Calculated properties

When Ca on Hf's site next to Nb on Hf's site in monoclinic HfO2 (P21/c) is calculated with HSE, the metastable ε(0/-1) − Ev is 0.69 eV and the metastable Ec − ε(0/-1) is 5.00 eV.